Calculated properties

According to HSE06 (partly with r2SCAN force constants) + T-matrix and Boltzmann transport, interstitial Zn in alpha-Al2O3 (R-3c) (charge +2, no free-carrier scattering, 1e20 defects/cm³, averaged over directions) (remark: the same calculation in r2SCAN missed its lab check on dopants that give free carriers; the defect's scattering is probably a little low) has a phonon thermal conductivity at room temperature including only the defect's force-constant perturbation and not its mass of 29.6 W/m·K.
According to r2SCAN, an H atom (neighbours Zn at 1.77 Å (which has 4 O), Zn at 1.90 Å (4 O), In at 2.10 Å (5 O); nearest O at 2.50 and 2.54 Å) at interstitial H (charge -1; as H on metal; nearest metals Zn at 1.8 Å, Zn at 1.9 Å, In at 2.1 Å, Zn at 2.9 Å and Zn at 3.0 Å) in amorphous indium-zinc oxide (1:3 In:Zn) (remark: such values missed their lab check, which had only other elements; a learned potential made the glass; usually not the lowest form at this charge; the sign means little, as η is near 1) has a NQCC C_Q for ²H of 0.031 MHz and a η (EFG) of 0.92.
At the optB88-vdW//rev-vdW-DF2 level, breakdown of Ru(CH₂CHCH₂)₂ already adsorbed on ruthenium (0001) into Ru(CH₂CHCH₂)* and CH₂CHCH₂* (remark: the same calculation in rev-vdW-DF2 missed its lab check; the barrier may be far too high, as the path may not begin at the reactant's lowest pose) shows an Ea from the adsorbed reactant of 0.54 eV.
According to rev-vdW-DF2, a 3-atom Pt cluster on a free monolayer of MoS2, with one top S in 16 missing (unreacted with the surface) (remark: the same calculation in r2SCAN+rVV10 missed its lab check) has an energy of the heaped or upright form less the flat-lying form of 0.53 eV.
At the RPBE ΔSCF on r2SCAN+rVV10 geometries level, an O atom (bonded to C and Hf; one of 2 alike) of intact adsorbed Hf(OMe)4 on Mo(110)-(2×1)-O (θ = 1/2, 3-fold hollow sites) (adsorbed at a surface density of 0.89 × 10¹⁴ per cm²) (remark: not checked against measurements; the hole is probably overscreened in this small cell) shows a core-level O 1s binding-energy shift (relative to O bonded to C and Hf in gaseous Hf(OMe)4, after adding the adsorbate-free surface's work function) of -0.50 eV.
According to transition-state theory on HSE06-D3(BJ)//r2SCAN+rVV10, the reaction O-H* + Ru(dmpd)2 → O-Ru(dmpd)* + Hdmpd (Ru(dmpd)2 = bis(2,4-dimethylpentadienyl)ruthenium) on amorphous SiO2 with 4.1 OH per nm² (1.45 nm² cell, gas at 10 Pa) (remark: r2SCAN+rVV10 missed its lab check on sticking probabilities; a higher saddle may lie on the way; a lower path may exist; one patch of a glass that a learned potential made; the saddle may be that of another motion; the slab has a lower form) has a kB T² d ln k/dT for the reaction from the adsorbed state at 250 °C of 1.54 eV, a log10(k/s⁻¹) from the adsorbed state at 250 °C of -2.3, a log10 of the reverse rate constant in s⁻¹ at 250 °C of 4.9 and a log10 of the reaction probability at 250 °C of -8.3.
According to HSE06-D3(BJ)//r2SCAN+rVV10, the reaction [C5H7O2]* + Ru(EtCp)2 → EtCp* + [C5H7O2]Ru(EtCp)* (Ru(EtCp)2 = bis(ethylcyclopentadienyl)ruthenium) at a full inhibitor layer of acetylacetone (enol) (bound by Hacac + OH* → C5H7O2* + H2O; 3.3 per nm²) on a-HfO₂ slab with 6.7 surface OH per nm² (1.19 nm² supercell) (remark: not checked against measurements; from a constrained structure, not a true saddle; one patch of a glass that a learned potential made) has a ΔETS (vs. separated reactants) of 3.99 eV.
At the r2SCAN on HSE06 geometries level, interstitial Ga in zinc-blende GaP (F-43m) (charge +2, spin 1/2, about Td symmetry) shows a total spin population on the Ga atoms of 0.61 electrons and a total spin population on the P atoms of 0.39 electrons.